{"compound": "Al2ZnCu3", "space_group": "#74", "method": "SOGGA", "density of states within about 0.4 eV of the Fermi level [states/eV per atom]": 0.189}
{"compound": "CoRh2LaB", "space_group": "#10", "system": "Fe_Co defect, 1/6 substitution", "method": "optPBE-vdW", "density of states within about 0.4 eV of the Fermi level [states/eV per atom]": 0.624, "spin polarisation near the Fermi level [%]": -48.20, "net spin moment of the cell [μB]": 5.459, "largest spin moment on one atom [μB]": 1.846}
{"compound": "HfCrCN", "space_group": "#123", "system": "Pb_Hf defect, 1/8 substitution", "method": "HSE", "substitution energy [eV]": 8.4}
{"compound": "In2S3", "space_group": "Imm2", "system": "(110) surface, 11.2 Å film", "method": "PET-MAD-S 1.6+D3(BJ) (machine-learned potential)", "surface energy [J/m²]": 0.6}